We ran DFT (r2SCAN) on Au3Cu [Pm-3m] (-1% biaxial strain in the (110) plane) (remark: doubtful: the k-mesh, or the interpolation on it, may be too coarse) and found that its average DOS within approximately ±0.2 eV of the Fermi level is 0.307 states/eV per atom and its average Fermi velocity is 9.013 10⁵ m/s.